First-principles data

| formula | space group | case | theory | E_surf [J/m2] |
|---|---|---|---|---|
| ordered Hf0.75Zr0.25O2 | Immm | (010) face, t_film = 6.9 Å | SevenNet-0 (machine-learned potential) | 0.8 |
| ordered Mg0.5Cd0.5Te | R3m | (11-20) face, t_film = 4.6 Å | MACE-MPA-0 (machine-learned potential) | 0.2 |